We ran RPBE on r²SCAN geometries on Al on Ti's site in amorphous TiSi (mean over sites) (remark: not checked against measurements; a learned potential made the glass; some hops end in hardly any well; some hops differ from the host atom's; sites were chosen for an easy hop of the host's atom) and found that its activation energy of the vacancy hop relative to Ti's own (barrier difference less binding) is -0.55 eV.
We ran RPBE on r²SCAN geometries on substitutional ruthenium on an titanium site in a-TiN (average over sites) (remark: not checked against measurements; a learned potential made the glass; the electronic state varies in some hops; only 2 sites gave a value; sites were chosen for an easy hop of the host's atom) and found that its activation energy of the vacancy hop relative to Ti's own (barrier difference less binding) is 0.33 eV.
We ran PBEsol on r²SCAN geometries on substitutional magnesium on an titanium site in a-Ti$_{42}$Si$_{8}$N$_{50}$ (average over sites) (remark: not checked against measurements; a learned potential made the glass; some hops don't start from their lowest state; other atoms move most in some hops; some hops differ from the host atom's; only 2 sites gave a value; sites were chosen for an easy hop of the host's atom) and found that its activation energy of the vacancy hop relative to Ti's own (barrier difference less binding) is -0.63 eV.